First-principles data

Σ3 (110) twist grain boundary in CsCl-type NiAl by r2SCAN (remark: not checked against measurements) → GB energy 0.537 J m-2, excess volume per unit area 0.09 Å
rutile SnO2 STGB with boundary plane (221) and tilt axis [1-10] by PBEsol (remark: not checked against measurements) → GB energy 1.470 J m-2
asymmetric 61.9° grain boundary (1 -5 5)/(-7 -1 1) (Σ17) in L12 Al3Sc by r2SCAN (remark: not checked against measurements; may depend on the cell's size) → GB energy 0.82 J m-2
[1-10] symmetric tilt grain boundary Σ11(113) in fcc-Al by PBEsol (remark: the same calculation in r2SCAN missed its lab check; sensitive to the k-points) → GB energy 0.192 J m-2
Σ33 (714)[11-2] CSL symmetric tilt grain boundary in Ir (fcc) by RPBE (remark: the same calculation in r2SCAN missed its lab check) → GB energy 1.731 J m-2
the Σ31 (7-32)[11-2] symmetric tilt grain boundary in CsCl-type RuAl by PBEsol (remark: not checked against measurements) → GB energy 1.749 J m-2
(109)[010] symmetric tilt GB in C11b-structured MoSi2 by RPBE (remark: not checked against measurements) → GB energy 1.756 J m-2
asymmetric 48.6° grain boundary (2 -5 0)/(-14 -1 8) (Σ87) in fcc Cu by PBEsol (remark: not checked against measurements) → GB energy 1.1 J m-2